Computed values

According to rev-vdW-DF2, ordered ScTe0.5Se0.5 (space group R-3m) (remark: doubtful: it includes the strain energy of another functional's geometry) has an energy relative to the P63/mmc structure of 58.35 meV/atom.
At the LAK level, BaO (space group P63/m) (remark: doubtful: it includes the strain energy of another functional's geometry) shows an energy relative to the P63/mmc structure of 122.4 meV/atom.
According to HSE06, SrPtAs (space group P-6m2) (remark: doubtful: it includes the strain energy of another functional's geometry) has an energy relative to the P63/mmc structure of -7.29 meV/atom.
At the GFN1-xTB (tight binding) level, boron nitride (space group Fmm2) shows an energy relative to the P63/mmc structure of -0.01 meV/atom.